Computed values

At the HSE06 + spin-orbit coupling level, In0.3125Ga0.6875As0.1875Sb0.8125/In0.5625Al0.4375As on GaSb(001) shows a band offset CBM(In₀.₅₆₂₅Al₀.₄₃₇₅As) − CBM(In₀.₃₁₂₅Ga₀.₆₈₇₅As₀.₁₈₇₅Sb₀.₈₁₂₅) of -0.0656 eV, a band offset VBM(In₀.₃₁₂₅Ga₀.₆₈₇₅As₀.₁₈₇₅Sb₀.₈₁₂₅) − VBM(In₀.₅₆₂₅Al₀.₄₃₇₅As) of 0.661 eV, a calculated bandgap of In₀.₃₁₂₅Ga₀.₆₈₇₅As₀.₁₈₇₅Sb₀.₈₁₂₅ of 0.292 eV and a calculated bandgap of In₀.₅₆₂₅Al₀.₄₃₇₅As of 0.887 eV.
According to HSE06 + spin-orbit coupling, In0.1875Ga0.8125As/In0.3125Al0.6875P on GaAs(001) has a band offset CBM(In₀.₃₁₂₅Al₀.₆₈₇₅P) − CBM(In₀.₁₈₇₅Ga₀.₈₁₂₅As) of 0.183 eV, a band offset VBM(In₀.₁₈₇₅Ga₀.₈₁₂₅As) − VBM(In₀.₃₁₂₅Al₀.₆₈₇₅P) of 0.869 eV, a calculated bandgap of In₀.₁₈₇₅Ga₀.₈₁₂₅As of 1.03 eV and a calculated bandgap of In₀.₃₁₂₅Al₀.₆₈₇₅P of 2.09 eV.
At the HSE06 + spin-orbit coupling level, InAs/In0.6875Al0.3125As0.125P0.875 on InAs0.25P0.75(001) shows a band offset CBM(In₀.₆₈₇₅Al₀.₃₁₂₅As₀.₁₂₅P₀.₈₇₅) − CBM(InAs) of 0.822 eV, a band offset VBM(InAs) − VBM(In₀.₆₈₇₅Al₀.₃₁₂₅As₀.₁₂₅P₀.₈₇₅) of 0.486 eV, a calculated bandgap of InAs of 0.318 eV and a calculated bandgap of In₀.₆₈₇₅Al₀.₃₁₂₅As₀.₁₂₅P₀.₈₇₅ of 1.63 eV.
At the HSE06 + spin-orbit coupling level, the In₀.₁₈₇₅Ga₀.₈₁₂₅As₀.₆₈₇₅Sb₀.₃₁₂₅/In₀.₁₂₅Al₀.₇₅Ga₀.₁₂₅As₀.₆₂₅Sb₀.₃₇₅ heterojunction, pseudomorphic on InP(001) shows a band offset CBM(In₀.₁₂₅Al₀.₇₅Ga₀.₁₂₅As₀.₆₂₅Sb₀.₃₇₅) − CBM(In₀.₁₈₇₅Ga₀.₈₁₂₅As₀.₆₈₇₅Sb₀.₃₁₂₅) of 0.672 eV, a band offset VBM(In₀.₁₈₇₅Ga₀.₈₁₂₅As₀.₆₈₇₅Sb₀.₃₁₂₅) − VBM(In₀.₁₂₅Al₀.₇₅Ga₀.₁₂₅As₀.₆₂₅Sb₀.₃₇₅) of 0.286 eV, a calculated bandgap of In₀.₁₈₇₅Ga₀.₈₁₂₅As₀.₆₈₇₅Sb₀.₃₁₂₅ of 0.569 eV and a calculated bandgap of In₀.₁₂₅Al₀.₇₅Ga₀.₁₂₅As₀.₆₂₅Sb₀.₃₇₅ of 1.53 eV.
According to a dielectric-dependent hybrid + spin-orbit coupling, the PbGeO₃/NaSbO₃ heterojunction, pseudomorphic on LaAlO₃(001) (remark: this method failed a lab check: barrier for electrons) has a band offset CBM(NaSbO₃) − CBM(PbGeO₃) of 1.22 eV.
According to HSE06 + spin-orbit coupling, the GaSb/In₀.₅₆₂₅Al₀.₄₃₇₅P heterojunction, pseudomorphic on InAs₀.₀₆₂₅P₀.₉₃₇₅(001) has a band offset CBM(In₀.₅₆₂₅Al₀.₄₃₇₅P) − CBM(GaSb) of -0.190 eV, a band offset VBM(GaSb) − VBM(In₀.₅₆₂₅Al₀.₄₃₇₅P) of 1.35 eV, a calculated bandgap of GaSb of 0.658 eV and a calculated bandgap of In₀.₅₆₂₅Al₀.₄₃₇₅P of 1.81 eV.
According to HSE06 + spin-orbit coupling, the CdSe/Zn₀.₅Mg₀.₅Te heterojunction, pseudomorphic on ZnTe(110) has a band offset CBM(Zn₀.₅Mg₀.₅Te) − CBM(CdSe) of 1.58 eV, a band offset VBM(CdSe) − VBM(Zn₀.₅Mg₀.₅Te) of -0.560 eV, a calculated bandgap of CdSe of 1.38 eV and a calculated bandgap of Zn₀.₅Mg₀.₅Te of 2.40 eV.
According to HSE06 + spin-orbit coupling, InAs/In0.0625Al0.9375As0.25Sb0.75 on In0.75Al0.25As(001) has a band offset CBM(In₀.₀₆₂₅Al₀.₉₃₇₅As₀.₂₅Sb₀.₇₅) − CBM(InAs) of 1.21 eV, a band offset VBM(InAs) − VBM(In₀.₀₆₂₅Al₀.₉₃₇₅As₀.₂₅Sb₀.₇₅) of -0.136 eV, a calculated bandgap of InAs of 0.316 eV and a calculated bandgap of In₀.₀₆₂₅Al₀.₉₃₇₅As₀.₂₅Sb₀.₇₅ of 1.39 eV.
According to HSE06 + spin-orbit coupling, the In₀.₂₅Ga₀.₇₅As₀.₂₅Sb₀.₇₅/In₀.₅₆₂₅Al₀.₄₃₇₅As₀.₅₆₂₅Sb₀.₄₃₇₅ heterojunction, pseudomorphic on InAs(001) has a band offset CBM(In₀.₅₆₂₅Al₀.₄₃₇₅As₀.₅₆₂₅Sb₀.₄₃₇₅) − CBM(In₀.₂₅Ga₀.₇₅As₀.₂₅Sb₀.₇₅) of 0.160 eV, a band offset VBM(In₀.₂₅Ga₀.₇₅As₀.₂₅Sb₀.₇₅) − VBM(In₀.₅₆₂₅Al₀.₄₃₇₅As₀.₅₆₂₅Sb₀.₄₃₇₅) of 0.398 eV, a calculated bandgap of In₀.₂₅Ga₀.₇₅As₀.₂₅Sb₀.₇₅ of 0.347 eV and a calculated bandgap of In₀.₅₆₂₅Al₀.₄₃₇₅As₀.₅₆₂₅Sb₀.₄₃₇₅ of 0.905 eV.
According to HSE06 + spin-orbit coupling, the GaAs₀.₅Sb₀.₅/In₀.₁₂₅Al₀.₈₇₅As heterojunction, pseudomorphic on In₀.₁₄Ga₀.₈₆As(001) has a band offset CBM(In₀.₁₂₅Al₀.₈₇₅As) − CBM(GaAs₀.₅Sb₀.₅) of 0.0365 eV, a band offset VBM(GaAs₀.₅Sb₀.₅) − VBM(In₀.₁₂₅Al₀.₈₇₅As) of 1.07 eV, a calculated bandgap of GaAs₀.₅Sb₀.₅ of 0.847 eV and a calculated bandgap of In₀.₁₂₅Al₀.₈₇₅As of 1.95 eV.
According to HSE06 + spin-orbit coupling, In0.5625Ga0.4375As0.875P0.125/In0.3125Al0.6875As on InP(001) has a band offset CBM(In₀.₃₁₂₅Al₀.₆₈₇₅As) − CBM(In₀.₅₆₂₅Ga₀.₄₃₇₅As₀.₈₇₅P₀.₁₂₅) of 0.754 eV, a band offset VBM(In₀.₅₆₂₅Ga₀.₄₃₇₅As₀.₈₇₅P₀.₁₂₅) − VBM(In₀.₃₁₂₅Al₀.₆₈₇₅As) of 0.248 eV, a calculated bandgap of In₀.₅₆₂₅Ga₀.₄₃₇₅As₀.₈₇₅P₀.₁₂₅ of 0.707 eV and a calculated bandgap of In₀.₃₁₂₅Al₀.₆₈₇₅As of 1.71 eV.
At the a dielectric-dependent hybrid + spin-orbit coupling level, the β-Al₀.₅Ga₁.₅O₃/β-Al₁.₅Ga₀.₅O₃ heterojunction, pseudomorphic on β-AlGaO₃(010) shows a band offset CBM(β-Al₁.₅Ga₀.₅O₃) − CBM(β-Al₀.₅Ga₁.₅O₃) of 1.04 eV, a calculated bandgap of β-Al₀.₅Ga₁.₅O₃ of 5.67 eV and a calculated bandgap of β-Al₁.₅Ga₀.₅O₃ of 6.93 eV.
At the HSE06 + spin-orbit coupling level, the In₀.₆₈₇₅Ga₀.₃₁₂₅As₀.₈₁₂₅P₀.₁₈₇₅/In₀.₀₆₂₅Al₀.₉₃₇₅As heterojunction, pseudomorphic on InP(001) shows a band offset CBM(In₀.₀₆₂₅Al₀.₉₃₇₅As) − CBM(In₀.₆₈₇₅Ga₀.₃₁₂₅As₀.₈₁₂₅P₀.₁₈₇₅) of 0.691 eV, a band offset VBM(In₀.₆₈₇₅Ga₀.₃₁₂₅As₀.₈₁₂₅P₀.₁₈₇₅) − VBM(In₀.₀₆₂₅Al₀.₉₃₇₅As) of 0.309 eV, a calculated bandgap of In₀.₆₈₇₅Ga₀.₃₁₂₅As₀.₈₁₂₅P₀.₁₈₇₅ of 0.660 eV and a calculated bandgap of In₀.₀₆₂₅Al₀.₉₃₇₅As of 1.66 eV.
At the HSE06 + spin-orbit coupling level, Ge0.875Sn0.125/Si0.375Ge0.625 on Ge0.875Sn0.125(001) shows a band offset CBM(Si₀.₃₇₅Ge₀.₆₂₅) − CBM(Ge₀.₈₇₅Sn₀.₁₂₅) of -0.0732 eV, a band offset VBM(Ge₀.₈₇₅Sn₀.₁₂₅) − VBM(Si₀.₃₇₅Ge₀.₆₂₅) of 0.197 eV, a calculated bandgap of Ge₀.₈₇₅Sn₀.₁₂₅ of 0.268 eV and a calculated bandgap of Si₀.₃₇₅Ge₀.₆₂₅ of 0.392 eV.
According to HSE06 + spin-orbit coupling, the Si₀.₃₇₅Ge₀.₆₂₅/Si₀.₁₂₅Ge₀.₈₇₅ heterojunction, pseudomorphic on Si₀.₂₅Ge₀.₇₅(110) has a band offset CBM(Si₀.₁₂₅Ge₀.₈₇₅) − CBM(Si₀.₃₇₅Ge₀.₆₂₅) of 0.0820 eV, a band offset VBM(Si₀.₃₇₅Ge₀.₆₂₅) − VBM(Si₀.₁₂₅Ge₀.₈₇₅) of -0.217 eV, a calculated bandgap of Si₀.₃₇₅Ge₀.₆₂₅ of 0.962 eV and a calculated bandgap of Si₀.₁₂₅Ge₀.₈₇₅ of 0.826 eV.
According to HSE06 + spin-orbit coupling, the InAs/AlAs₀.₇₅Sb₀.₂₅ heterojunction, pseudomorphic on In₀.₇₅Al₀.₂₅As(001) has a band offset CBM(AlAs₀.₇₅Sb₀.₂₅) − CBM(InAs) of 0.887 eV, a band offset VBM(InAs) − VBM(AlAs₀.₇₅Sb₀.₂₅) of 0.164 eV, a calculated bandgap of InAs of 0.316 eV and a calculated bandgap of AlAs₀.₇₅Sb₀.₂₅ of 1.37 eV.
According to HSE06 + spin-orbit coupling, the InAs/Al₀.₁₈₇₅Ga₀.₈₁₂₅As₀.₁₂₅Sb₀.₈₇₅ heterojunction, pseudomorphic on InAs(001) has a band offset CBM(Al₀.₁₈₇₅Ga₀.₈₁₂₅As₀.₁₂₅Sb₀.₈₇₅) − CBM(InAs) of 0.898 eV, a band offset VBM(InAs) − VBM(Al₀.₁₈₇₅Ga₀.₈₁₂₅As₀.₁₂₅Sb₀.₈₇₅) of -0.461 eV, a calculated bandgap of InAs of 0.300 eV and a calculated bandgap of Al₀.₁₈₇₅Ga₀.₈₁₂₅As₀.₁₂₅Sb₀.₈₇₅ of 0.737 eV.
According to HSE06 + spin-orbit coupling, the Zn₀.₄₃₇₅Cd₀.₅₆₂₅Se/Cd₀.₁₂₅Mg₀.₈₇₅S₀.₆₂₅Se₀.₃₇₅ heterojunction, pseudomorphic on Zn₀.₆₂₅Cd₀.₃₇₅Se(001) has a band offset CBM(Cd₀.₁₂₅Mg₀.₈₇₅S₀.₆₂₅Se₀.₃₇₅) − CBM(Zn₀.₄₃₇₅Cd₀.₅₆₂₅Se) of 0.856 eV, a band offset VBM(Zn₀.₄₃₇₅Cd₀.₅₆₂₅Se) − VBM(Cd₀.₁₂₅Mg₀.₈₇₅S₀.₆₂₅Se₀.₃₇₅) of 0.992 eV, a calculated bandgap of Zn₀.₄₃₇₅Cd₀.₅₆₂₅Se of 1.67 eV and a calculated bandgap of Cd₀.₁₂₅Mg₀.₈₇₅S₀.₆₂₅Se₀.₃₇₅ of 3.52 eV.
According to HSE06 + spin-orbit coupling, the In₀.₈₇₅Ga₀.₁₂₅As/In₀.₆₈₇₅Al₀.₂₅Ga₀.₀₆₂₅As heterojunction, pseudomorphic on In₀.₃₇₅Al₀.₆₂₅As(001) has a band offset CBM(In₀.₆₈₇₅Al₀.₂₅Ga₀.₀₆₂₅As) − CBM(In₀.₈₇₅Ga₀.₁₂₅As) of 0.350 eV, a band offset VBM(In₀.₈₇₅Ga₀.₁₂₅As) − VBM(In₀.₆₈₇₅Al₀.₂₅Ga₀.₀₆₂₅As) of 0.201 eV, a calculated bandgap of In₀.₈₇₅Ga₀.₁₂₅As of 0.376 eV and a calculated bandgap of In₀.₆₈₇₅Al₀.₂₅Ga₀.₀₆₂₅As of 0.927 eV.
According to HSE06 + spin-orbit coupling, the In₀.₄₃₇₅Ga₀.₅₆₂₅As/In₀.₄₃₇₅Al₀.₅₆₂₅As heterojunction, pseudomorphic on In₀.₈₂Al₀.₁₈As(001) has a band offset CBM(In₀.₄₃₇₅Al₀.₅₆₂₅As) − CBM(In₀.₄₃₇₅Ga₀.₅₆₂₅As) of 0.602 eV, a band offset VBM(In₀.₄₃₇₅Ga₀.₅₆₂₅As) − VBM(In₀.₄₃₇₅Al₀.₅₆₂₅As) of 0.315 eV, a calculated bandgap of In₀.₄₃₇₅Ga₀.₅₆₂₅As of 0.358 eV and a calculated bandgap of In₀.₄₃₇₅Al₀.₅₆₂₅As of 1.27 eV.
At the HSE06 + spin-orbit coupling level, the In₀.₈₁₂₅Ga₀.₁₈₇₅As/AlAs₀.₆₈₇₅Sb₀.₃₁₂₅ heterojunction, pseudomorphic on In₀.₃₇₅Al₀.₆₂₅As(001) shows a band offset CBM(AlAs₀.₆₈₇₅Sb₀.₃₁₂₅) − CBM(In₀.₈₁₂₅Ga₀.₁₈₇₅As) of 0.899 eV, a band offset VBM(In₀.₈₁₂₅Ga₀.₁₈₇₅As) − VBM(AlAs₀.₆₈₇₅Sb₀.₃₁₂₅) of 0.265 eV, a calculated bandgap of In₀.₈₁₂₅Ga₀.₁₈₇₅As of 0.433 eV and a calculated bandgap of AlAs₀.₆₈₇₅Sb₀.₃₁₂₅ of 1.60 eV.
At the HSE06 + spin-orbit coupling level, In0.1875Ga0.8125As0.25Sb0.75/AlAs on In0.49Ga0.51As(001) shows a band offset CBM(AlAs) − CBM(In₀.₁₈₇₅Ga₀.₈₁₂₅As₀.₂₅Sb₀.₇₅) of 0.0220 eV, a band offset VBM(In₀.₁₈₇₅Ga₀.₈₁₂₅As₀.₂₅Sb₀.₇₅) − VBM(AlAs) of 1.19 eV, a calculated bandgap of In₀.₁₈₇₅Ga₀.₈₁₂₅As₀.₂₅Sb₀.₇₅ of 0.461 eV and a calculated bandgap of AlAs of 1.67 eV.
At the HSE06 + spin-orbit coupling level, Si0.09375Ge0.90625/GaAs0.75Sb0.25 on In0.125Ga0.875As(110) (remark: this method failed a lab check: barrier for electrons) shows a band offset CBM(GaAs₀.₇₅Sb₀.₂₅) − CBM(Si₀.₀₉₃₇₅Ge₀.₉₀₆₂₅) of 0.125 eV.
At the HSE06 + spin-orbit coupling level, In0.3125Ga0.6875As0.4375P0.5625/In0.4375Al0.375Ga0.1875P on GaAs(001) shows a band offset CBM(In₀.₄₃₇₅Al₀.₃₇₅Ga₀.₁₈₇₅P) − CBM(In₀.₃₁₂₅Ga₀.₆₈₇₅As₀.₄₃₇₅P₀.₅₆₂₅) of 0.136 eV, a band offset VBM(In₀.₃₁₂₅Ga₀.₆₈₇₅As₀.₄₃₇₅P₀.₅₆₂₅) − VBM(In₀.₄₃₇₅Al₀.₃₇₅Ga₀.₁₈₇₅P) of 0.474 eV, a calculated bandgap of In₀.₃₁₂₅Ga₀.₆₈₇₅As₀.₄₃₇₅P₀.₅₆₂₅ of 1.54 eV and a calculated bandgap of In₀.₄₃₇₅Al₀.₃₇₅Ga₀.₁₈₇₅P of 2.15 eV.